Calculated properties

Crystal; Symmetry; Method; Result
tetragonal CaMg₈Pd₄; I4/mmm; r2SCAN meta-GGA; "density 4.39 g/cm³; energy above competing phases 29 meV/atom; cohesive energy 2.96 eV/atom; states at Fermi level 0.39 per eV per atom"
tetragonal Mn₈H₅; P4̄m2; r2SCAN meta-GGA; "density 6.12 g/cm³; energy above competing phases -2 meV/atom; cohesive energy 2.93 eV/atom; states at Fermi level 0.23 per eV per atom"
trigonal Bi₂Ge₂Se₅; P3̄m1; r2SCAN+rVV10; "density 6.83 g/cm³; energy above competing phases 41 meV/atom; cohesive energy 3.28 eV/atom"
BaAgP; P63/mmc; r2SCAN meta-GGA; "density 5.84 g/cm³; energy above competing phases -64 meV/atom; cohesive energy 3.65 eV/atom"